DFT results

CH3C(CH2)CH3 adsorbed on Al-terminated D023-ZrAl3(110) | rev-vdW-DF2 | d_min(C–Al), adsorbate C to surface Al: 2.01 Å | maximum C-C bond length within the adsorbate: 1.54 Å
Al(CH3CH(CH2)CH3)3Cl* on Al-terminated NiAl(100) | rev-vdW-DF2 | d_min(C–Al), adsorbate C to surface Al: 2.49 Å | d_min(Cl–Al), adsorbate Cl to surface Al: 2.32 Å | longest aluminum-carbon bond length in the adsorbate: 2.07 Å | maximum C-C bond length within the adsorbate: 1.54 Å | Al-Cl bond length of the adsorbed species: 2.40 Å